Simulation summary

With DFT (r2SCAN), we obtain for WSiGe in Cmmm, #65 a lattice constant a of 4.630 Å, a lattice constant b of 7.987 Å, a lattice constant c of 4.624 Å, a density of 11.05 g/cm³, a mean distance to the nearest neighbour of 2.621 Å and a mean distance from W to its 10 nearest neighbours of 2.663 Å.
Calculations on a neutral Yb vacancy in YbNi2 in Fd-3m (24-atom cell) with DFT (PBEsol) (remark: doubtful) yield a largest shift of a host atom of 0.402 Å.